DFT results

When the (110) Ca$_{2}$ZrTiGe$_{2}$O$_{10}$ surface (P$\bar{1}$) is calculated with r²SCAN, the surface formation energy is 0.83 J m-2. We ran r2SCAN+U+rVV10 on a (110)-oriented surface of CuGeO$_{3}$ (copper germanate) (P2$_{1}$/c) and found that its surface formation energy is 1.22 J m-2. When the (10-11) surface of Li3AgSn (R3m) is calculated with r2SCAN+rVV10, the surface formation energy is 0.83 J m-2. We ran GGA-PBEsol on the (20$\bar{2}$3) Cu$_{2}$ZrSn surface (P6$_{3}$/mmc) and found that its surface formation energy is 1.65 J m-2. We ran r²SCAN on the (110) Ag$_{2}$ZnIn$_{2}$S$_{5}$ surface (I$\bar{4}$2d) and found that its surface formation energy is 0.44 J m-2. We ran r2SCAN+U+rVV10 on the (0001) Ni$_{7}$GeO$_{16}$ surface (P$\bar{3}$m1) (spin-unpolarized) and found that its surface formation energy is 0.20 J m-2. When the (110) Gd$_{3}$InO surface (Pm$\bar{3}$m) is calculated with r2SCAN+rVV10, the surface formation energy is 1.38 J m-2. When the (110) Cu$_{2}$MgSnTe$_{4}$ surface (I$\bar{4}$2m) is calculated with r²SCAN (remark: may be polar), the surface formation energy is 0.41 J m-2. We ran r²SCAN on the (110) surface of Hf5OsSb2 (I4/mcm) and found that its surface formation energy is 1.27 J m-2. We ran r²SCAN on the (100) MnSn$_{7}$O$_{16}$ surface (Immm) and found that its surface formation energy is 1.28 J m-2. When the (10$\bar{3}$) Bi$_{3}$SbSe$_{6}$ surface (P2$_{1}$/m) is calculated with r2SCAN+rVV10, the surface formation energy is 0.28 J m-2. When the (301) CaAg$_{5}$In surface (Pnma) is calculated with r²SCAN, the surface formation energy is 0.86 J m-2. When the (1$\bar{1}$4) PrBi$_{7}$Sn$_{6}$O$_{24}$ surface (P1) is calculated with r²SCAN (remark: may be polar), the surface formation energy is 0.98 J m-2. When the (103) OsCd$_{3}$In$_{8}$Sn$_{4}$As$_{16}$ surface (I$\bar{4}$m2) is calculated with r2SCAN+rVV10, the surface formation energy is 0.70 J m-2. When the (31$\bar{1}$) TiTaMo surface (C2/m) is calculated with r²SCAN, the surface formation energy is 2.68 J m-2. We ran r²SCAN on the (111) pyrochlore yttrium pyrogermanate surface (Fd$\bar{3}$m) (remark: may be polar) and found that its surface formation energy is 1.76 J m-2. When the (211) surface of Cu3AlS4 (P-43m) is calculated with r²SCAN, the surface formation energy is 0.69 J m-2. We ran r²SCAN on the (111) surface of Rh2SnAs (Pmn21) and found that its surface formation energy is 1.41 J m-2. We ran r²SCAN on the (102) β-manganese monoboride surface and found that its surface formation energy is 2.91 J m-2. When the (110) Cu$_{2}$Al$_{2}$Se$_{3}$S surface (C2) is calculated with r²SCAN, the surface formation energy is 0.48 J m-2. We ran r2SCAN+rVV10 on the (101) ZrAl$_{31}$Bi$_{16}$Sb$_{16}$ surface (C2) and found that its surface formation energy is 0.77 J m-2. We ran r2SCAN+rVV10 on the (310) skutterudite rhodium triarsenide surface and found that its surface formation energy is 1.46 J m-2. We ran r²SCAN on the (001) γ''-NbNi$_{3}$ surface (I4/mmm) (spin-unpolarized) and found that its surface formation energy is 2.61 J m-2. When the (0001) surface of ScGa3S6 (R3) is calculated with r²SCAN, the surface formation energy is 0.15 J m-2. When the (103) PbY$_{2}$O$_{2}$ surface (I4/mmm) is calculated with r²SCAN, the surface formation energy is 0.80 J m-2. We ran r2SCAN+rVV10 on the (22$\bar{1}$) Hg$_{3}$TeSe$_{2}$ surface (Cc) and found that its surface formation energy is 0.33 J m-2. When the (11-22) surface of CaHg2 (P6/mmm) is calculated with r2SCAN+rVV10, the surface formation energy is 0.83 J m-2. When the (011) Ba$_{2}$Ag$_{5}$Zn$_{5}$ surface (Amm2) is calculated with r2SCAN+rVV10, the surface formation energy is 0.87 J m-2. We ran r²SCAN on the (22$\bar{1}$) SrMnGe$_{2}$O$_{6}$ surface (C2/c) and found that its surface formation energy is 0.90 J m-2. When the (100) surface of Cu4ZnGe2S7 (Cc) is calculated with r²SCAN, the surface formation energy is 0.52 J m-2. We ran r2SCAN+rVV10 on a PbTb5Te4(001) slab (I4/m, #87) and found that its surface formation energy is 0.64 J m-2. We ran GGA-PBEsol on the (104) surface of Mn4Si7 (P-4c2) (no spin) (remark: may be polar) and found that its surface formation energy is 2.45 J m-2.